Simulation summary

Q: What does r²SCAN give for vanadium monohydride [Cccm] (same cell size and shape as TaH)?
A: The mean NN distance is 1.920 angstrom and the mean distance d_avg of the 4 nearest atoms from the V site is 1.920 angstrom.